Calculated properties

| Crystal | Symmetry | System | Functional | Remark | Result |
|---|---|---|---|---|---|
| bare Ru(0001) surface | - | reaction AlEt3 → AlEt2* + Et* (AlEt3 = triethylaluminium) at a full inhibitor layer of (dimethylamino)trimethylsilane (bound by SiMe3(NMe2) → SiC5H14N* + ½ H2; 1.9 per nm²), 1.57 nm² supercell | r²SCAN+rVV10 | not checked against measurements; the inhibitors move aside, over an unknown barrier | final-state energy with products adsorbed, relative to reactants at infinite separation -1.42 eV |
| a-InGaZnO (In:Ga:Zn = 4:2:3) | - | O atom (neighbours Zn at 2.02 Å (which has 4 O), Zn at 2.04 Å (5 O), In at 2.09 Å (5 O), In at 2.25 Å (6 O); 3.93 Å from the defect) at interstitial H (charge -1; as H on metal; nearest metals In at 1.8 Å, Ga at 2.3 Å, Ga at 2.7 Å, Zn at 2.8 Å and Zn at 3.0 Å) | LAK on r²SCAN geometries | such values missed their lab check; a learned potential made the glass; usually not the lowest form at this charge | ¹⁷O quadrupole coupling constant (C_Q) -3.25 MHz; η_Q 0.47 |
| pristine Mo(110) | - | C atom (in C11H13Hf; bonded to 2 C and Hf, and to 2 Mo of the surface) of reacted HfCp2Me2 (split into C11H13Hf (on Mo) and CH3 (on Mo)), coverage 0.89 × 10¹⁴ cm⁻² | PBEsol ΔSCF on r²SCAN+rVV10 geometries | not checked against measurements; other products may be lower | core-level C 1s binding-energy shift (relative to C bonded to H, 2 C and Hf in gaseous HfCp2Me2, after adding the adsorbate-free surface's work function) -1.10 eV |
| oxygen vacancy (V_O) in amorphous indium gallium oxide with In:Ga = 2:1 | - | 180-atom cell, configuration 6 | DD-PBE0 | a learned potential made the glass; not checked against measurements; corrected for the glass's own relaxation | trap depth below E_C of the (+2/0) level, with the energetically preferred site taken for each charge -0.14 eV |
| an isolated pair of neutral Ne atoms | - | lowest electronic state found, spin-unrestricted | scalar-relativistic r²SCAN | - | net unpaired electron count at an internuclear distance of 0.9 Å 2; net unpaired electron count at an internuclear distance of 1 Å 2; net unpaired electron count at an internuclear distance of 1.1 Å 0.00; net unpaired electron count at an internuclear distance of 1.2 Å 0.00; net unpaired electron count at an internuclear distance of 1.3 Å 0.00; net unpaired electron count at an internuclear distance of 1.4 Å 0.00 |
| polar orthorhombic (Pca21) ZrO2 with Sc on 6.25% of the cation sites and compensating vacancies on 1.56% of the O sites | - | (001) film at +2% biaxial strain, one quasi-random Zr30Sc2O63 cell, single domain, axis 1 the long one and 3 along the polarization as counted from fluorite | r²SCAN+rVV10 | not checked against measurements | d33,f (clamped film, out-of-plane) -5.94 pm/V |
| amorphous SiO2 with a surface OH density of 4.1 nm⁻² | - | band of the rock of CH3 bonded to C (mixed with the C-C stretch of CH2 bonded to C and Si; the lower in wavenumber of 2 such; one mode per cell) at the reacting site after the step O-H* + Si(nPr)Cl3 → O-Si(nPr)Cl2* + HCl, cell area 1.5 nm² | rev-vdW-DF2 | not checked against measurements; one small patch, and a learned potential made the glass; the product may have lower forms | surface-normal component of the infrared intensity per cell 10 km/mol |
| CuAl2 | I4/mcm, #140 | Br interstitial (Br_i), p(Br2) = 1 bar, compound formation neglected | r²SCAN | not checked against measurements; the small cell strains the interstitial, raising its energy | base-10 logarithm of the solid solubility of bromine at 100 °C in atoms per matrix atom -39.9; base-10 logarithm of the solid solubility of bromine at 400 °C in atoms per matrix atom -24.4; base-10 logarithm of the solid solubility of bromine at 800 °C in atoms per matrix atom -17.1 |
| reaction SiCH3* + H* → CH4* + Si* on Si-terminated C54-TiSi2(111) | - | - | rev-vdW-DF2 | this method missed its lab check | E_act vs. separately adsorbed reactants 2.19 eV |
| Rb3Cu8Se6 | C2/m, #12 | r2SCAN-relaxed structure, b < c < a | r²SCAN + SOC + Boltzmann transport with a constant mean free path | not checked against measurements | orbital MR (B ⊥ I, Bλ = 100 T nm, three-axis average) 1.8 %; orbital MR (B ⊥ I, Bλ = 1000 T nm, three-axis average) 53 %; orbital LMR at B × MFP = 100 T nm (mean of three axes) 1.5 %; orbital LMR at B × MFP = 1000 T nm (mean of three axes) 37 % |
| free-standing HfO2 slab (parent phase: polar orthorhombic Pca21, orientation: (101), cation layers: 8) | - | polar axis c, in-plane lattice relaxed, with areas as cut, with 1 × (OH⁻ added on the positive face and H⁺ added on the negative face) per 36 Å² cell | HSE06 on r²SCAN+rVV10 geometries | not checked against measurements | E_surf (mean of both faces, relative to the crystal and free H2O at 0 K) 1.17 J/m2; E_form from bulk monoclinic P21/c and free molecular H2O at 0 K 403.9 meV per cation; energy of the parent bulk crystal relative to the bulk monoclinic (P21/c) phase 72.4 meV per cation |
| iPrOH adsorbed on Si(100)-(2×1), with one Cl on each dimer atom | - | coverage 0.85 per nm², intact | rev-vdW-DF2//r²SCAN+rVV10 | not checked against measurements | electronic adsorption energy ΔE_ads, exothermic negative -0.25 eV |
| neutral Si atom interacting with a neutral Hf atom in vacuum | - | lowest state identified, atoms colliding head-on, vs. initial relative kinetic energy | scalar-relativistic Hartree-Fock | not checked against measurements | turning-point distance for a collision energy of 300 eV 0.793 Å; turning-point distance for a collision energy of 1000 eV 0.558 Å; turning-point distance for a collision energy of 3000 eV 0.3894 Å |
| Nb(CH3)_ads + H_ads -> Nb_ads + CH4_ads on NbSi2(10-12) (Si-terminated) | - | - | rev-vdW-DF2 | the surface itself rearranges; the saddle is only one stage's, and another may be higher; DFT didn't follow the whole path | length of the breaking Nb-C bond in the transition state 2.24 Å; d_TS(C-H), forming bond 1.52 Å; rigid-slab imaginary frequency at the first-order saddle point, given as a positive number 1031 1/cm; net Bader charge of the adsorbate at the transition state 0.45 e; zero-point energy correction to the forward activation energy 0.00 eV |
| gaseous VCl3(SMe) | - | name: trichloro(methanethiolato)vanadium | B2GP-PLYP-D3(BJ)//ωB97X-D3(BJ) | not checked against measurements; spin-contaminated; an electronic state is unsure | VDE of the anion 4.41 eV |
| otherwise bare Ge(001)-(2×1) strained −1.5% in plane | - | reaction H* + H* → H2(g) (recombinative desorption) at the two atoms of one dimer (Ge-H and Ge-H), 2.48 nm² surface cell | transition-state theory on RPBE//r²SCAN+rVV10 | r2SCAN+rVV10 missed its lab check on barriers; a higher saddle may lie on the way; other bonds change too; the surface rearranged as it relaxed | decadic logarithm of the kinetic constant for passing over the barrier, k in s⁻¹, at 300 °C -1.0; decadic logarithm of the kinetic constant for passing over the barrier, k in s⁻¹, at 400 °C 1.2; decadic logarithm of the kinetic constant for passing over the barrier, k in s⁻¹, at 500 °C 2.8 |